Calculated properties

When CsK2ScV2O8 [P-3m1, No. 164] is calculated with PBE, the enthalpy of mixing ΔH_mix from the P-3m1 end members Cs3ScV2O8 and K3ScV2O8 is -20.22 meV atom⁻¹.